Cu₂La₄O (I4/mmm, no. 139) / BEEF-vdW / density of states within about 0.4 eV of the Fermi level 0.901 states/eV per atom
Ba₄LaO₁₂Sn₃ (Im3̄m, no. 229), Ge at the Sn position (Ge_Sn), 1 out of 6 / DFT-PBEsol / density of states within about 0.4 eV of the Fermi level 0.574 states/eV per atom